Computed values

According to DFT (r2SCAN), Co in place of Al at the Σ = 7 (321) symmetric tilt grain boundary (tilt axis [$\bar{1}$11]) in CsCl-type RuAl (solute swapped for an Al atom 2.9 Å from the plane of the boundary, one per 1.00 nm² of boundary area) (remark: not checked against measurements) has an impurity segregation energy with respect to a substitutional lattice site in bulk RuAl (negative if bound) of 0.04 eV.
According to detailed balance with unit sticking on RPBE//rev-vdW-DF2, AlH(N(CH3)2)2 adsorbed on Al-terminated NiAl(100) (remark: the same calculation in rev-vdW-DF2 missed its lab check on binding energies) has a log10 of the desorption rate constant in s⁻¹ at 200 °C of -0.1, a log10 of the desorption rate constant in s⁻¹ at 300 °C of 3.4 and a log10 of the desorption rate constant in s⁻¹ at 400 °C of 5.8.
According to DFT (r2SCAN), an O atom (bonded to 2 In and 2 Ga; 3.84 Å from the defect) at interstitial H (charge -1; as H on metal; nearest metals Ga at 1.7 Å, Ga at 2.0 Å, In at 3.1 Å, In at 3.1 Å and In at 3.3 Å) in amorphous In-Ga mixed oxide with a molar In-to-Ga ratio of 1:1 (remark: such values missed their lab check; a learned potential made the glass; usually not the lowest form at this charge) has a nuclear quadrupole coupling constant C_Q of ¹⁷O of 2.92 MHz and an EFG asymmetry parameter η of 0.68.
At the PBEsol ΔSCF on HSE06 geometries level, a Si atom (bonded to 3 Si at 2.36 to 2.60 Å and 1 Ge at 2.41 Å; 2.1 Å from the defect's centre; 0.5 Å into the Si from the interface) at a Ge vacancy (charge -2; 0.7 Å into the Si0.5Ge0.5 from the interface) in a stack of epi-Si$_{0.5}$Ge$_{0.5}$ on (001) Si with no strain relaxation (remark: atoms' shifts narrowly missed their lab check; one small model of the interface; the frozen core made Si's shifts 12% too large in test molecules; includes this model's interface dipole) shows a Si 2p core-level shift (CLS) from the mean binding energy inside the Si$_{0.5}$Ge$_{0.5}$ in the absence of the defect of -0.59 eV, an initial-state term of the Si 2p XPS chemical shift, measured from the mean peak position within the Si$_{0.5}$Ge$_{0.5}$ layer of the defect-free model of -0.44 eV and a Si 2p CLS, final-state term (zero at the mean line inside defect-free Si$_{0.5}$Ge$_{0.5}$) of -0.15 eV.